Task: estimate the HSE result for Pb2SiSe4 [P21/c].
Answer: computed least direct gap 2.21 eV